Simulation summary

We ran vdW-DF-cx on Ta8Pb (space group I4/mmm) and found that its density of states within about 0.2 eV of the Fermi level is 1.027 states/eV per atom. We ran BEEF-vdW on Al2CrZr3C2 (space group #156) and found that its density of states within about 0.2 eV of the Fermi level is 0.451 states/eV per atom, its spin polarisation near the Fermi level is 18.95 % and its largest spin moment on one atom is 1.652 μB. When Sn2ZrS2Se4 (space group #8) is calculated with r2SCAN+D3(BJ), the mean electron effective mass is 0.84 m_e. We ran rev-vdW-DF2+SOC on CeOBiS2 (space group #129) and found that its density of states within about 0.2 eV of the Fermi level is 1.680 states/eV per atom, its largest spin moment on one atom is 0.535 μB and its largest orbital moment on one atom, in size is 0.804 μB. We ran PET-OMat-S (machine-learned potential) on YAlGaN3 (space group Imm2) (remark: without LO-TO splitting) and found that its highest zone-center phonon frequency is 608 cm-1. When NiPd8Fe2 (space group #12) is calculated with r²SCAN, the net magnetic moment is 0.91 μB/atom. We ran GW (G0W0@HSE06) on ZrPbN2 (space group #166) and found that its calculated band gap is 0.43 eV. When C5H4O3 (space group #14) (at 6 GPa) is calculated with r2SCAN+D3(BJ), the calculated smallest direct gap is 3.434 eV. We ran LAK on Ge6SnSe8 (space group #148) (+1.2% shear strain between [1-100] and [0001]) and found that its mean electron effective mass is 0.63 m_e. We ran r²SCAN on MnSr3N3 (space group #176) (-1% biaxial strain in the (0001) plane) (remark: doubtful) and found that its spin polarisation near the Fermi level is 64.35 %. We ran MACE-MPA-0 (machine-learned potential) on W3CrC2N2 (space group #156) (remark: without LO-TO splitting) and found that its highest zone-center phonon frequency is 646 cm-1. We ran r2SCAN+D3(BJ) on 1T-HfTe2 and found that its volume is 30.7 Å³/atom. When Co2Pt2Mo3Ta (space group #42) is calculated with PBEsol, the formation energy is -0.23 eV/atom. When TaBa2O4 (space group #139) (-0.8% uniaxial strain along [001]) is calculated with r2SCAN+rVV10, the density of states within about 0.2 eV of the Fermi level is 0.284 states/eV per atom, the energy relative to the unstrained cell is 0.510 meV/atom and the uniaxial stress, positive in tension is -1.558 GPa. We ran GLLB-SC on FeO4 (space group #121) and found that its calculated smallest direct gap is 2.003 eV. When HfZrTiNi4As3P (space group Pm) (-1% biaxial strain in the (001) plane) is calculated with MACE-MPA-0 (machine-learned potential), the energy relative to the unstrained cell is 2.178 meV/atom and the mean in-plane stress, positive in tension is -2.294 GPa.